Calculated properties

Crystal, Symmetry, Theory, Unit-cell parameter a [angstrom], b-axis length [angstrom], c-axis length [angstrom]
triclinic ZrHf₃Sr₄O₁₂, P-1, HSE06 hybrid DFT, 5.767, 5.807, 8.171